We ran DFT (r2SCAN) on the 99Ru Mössbauer effect in monoclinic Ru$_2$Fe$_2$Sr$_8$O$_{13}$ [C2/m, No. 12] and found that its Ru IS vs. Ru metal is -0.24 mm/s, its Mössbauer quadrupole coupling of ruthenium is 0.69 mm/s, its ruthenium electric field gradient (V$_{zz}$) is 8.91 ×10²¹ V/m² and its EFG asymmetry parameter η at the Ru site is 0.61. When cubic In$_2$Ca$_6$NSe [Fm-3m, No. 225] is calculated with r2SCAN+rVV10, the net magnetic moment μ is 0.00 Bohr magnetons per atom. When MnPt3Te8 [R-3m] is calculated with r2SCAN+rVV10, the tellurium 5p occupation number per atom is 4.2 and the mean energy of the filled tellurium 5p states measured from the Fermi level is -3.29 eV. When tetragonal AuF$_2$ [I4/mcm, No. 140] is calculated with DFT (r2SCAN), the volume is 15.0 Å³ per atom. We ran hybrid DFT (HSE06) on CaAg3Ni4O12 [Im-3] and found that its computed E$_g$ (one spin channel) is 2.61 eV. We ran DFT (r2SCAN) on CrFeRh2 [Pmmm] and found that its mean Bader effective charge Q$_B$ of Cr is 0.88 e, its mean Bader effective charge Q$_B$ of Fe is 0.55 e and its mean Bader effective charge Q$_B$ of Rh is -0.71 e. We ran DFT (r2SCAN) on tetragonal Pd$_4$NiV$_5$ [P4/mmm, No. 123] and found that its E$_f$ is -0.20 eV atom⁻¹. We ran r2SCAN shifted to the HSE06 gap on Rb2U3OsO12 [C2/m] and found that its computed energy difference ΔE (absorption onset minus band gap) is 0.03 eV, its direct-transition absorption onset at α = 10 × 10⁴ cm⁻¹ is 3.18 eV, its direct absorption coefficient at 589 nm is 0.00 per μm and its η$_{max}$ of an ideal 0.5 μm thick solar cell (direct transitions only) is 9.3 %. When monoclinic W$_2$OF$_8$ [P2/c, No. 13] is calculated with r2SCAN+U+rVV10, the computed band gap is 2.04 eV. We ran DFT (r2SCAN) on GdPdTl [P-62m] and found that its ε″ (interband, 0.5 eV) is 46, its ε″ (interband, 0.75 eV) is 29, its ε″ (interband, 1 eV) is 30, its ε″ (interband, 1.25 eV) is 28, its ε″ (interband, 1.5 eV) is 24 and its ε″ (interband, 2 eV) is 18. When KNa2NbBr8 [P-1] is calculated with r2SCAN+rVV10, the electron density-of-states effective mass is 3.8 m_e, the N$_c$ at 300 K is 1.9e+20 cm⁻³, the spacing of the two lowest CBs is 0.03 eV, the hole effective mass m$_p$* is 7.9 m_e, the density-of-states mass m$_d$* for holes is 8.2 m_e and the effective density of states in the valence band at 300 K is 5.9e+20 cm⁻³. When tetragonal PtMnTi$_2$ [P4/mmm, No. 123] is calculated with DFT (r2SCAN), the average local spin moment of manganese inside atom-centered spheres is 2.96 μ_B.